Simulation summary

O vacancy in a-InGaZnO4, sample #8, 168 atoms | DD-PBE0 (remark: a learned potential made the glass; not checked against measurements; corrected for the glass's own relaxation) | EC − ε(+2/0) with each charge state at its lowest-energy site 0.30 eV